Calculated properties

Q: What does r²SCAN give for a neutral Li vacancy defect (Vac_{Li}) in lithium yttrium tungstate (P2/c, no. 13) (48-atom cell)?
A: The average displacement of first-nearest-neighbor atoms away from the defect site is 0.138 Å and the maximum atomic displacement in the host lattice is 0.226 Å.

Task: estimate the r²SCAN result for a neutral W vacancy (site 2 of 2) in Ta3W2N5 (Amm2) (50-atom cell).
Answer: average displacement of first-nearest-neighbor atoms away from the defect site 0.077 Å and maximum atomic displacement in the host lattice 0.095 Å

Q: What does HSE give for a neutral Te vacancy defect (Vac_{Te}) (site 3 of 6) in Cd8 S1 Se1 Te6 (R3m, no. 160) (48-atom cell)?
A: The average displacement of first-nearest-neighbor atoms away from the defect site is -0.422 Å and the maximum atomic displacement in the host lattice is 0.862 Å.

Q: What does r²SCAN give for a neutral Hf vacancy in HfNiAuAl (P-3m1) (32-atom cell)?
A: The average displacement of first-nearest-neighbor atoms away from the defect site is -0.007 Å and the maximum atomic displacement in the host lattice is 0.122 Å.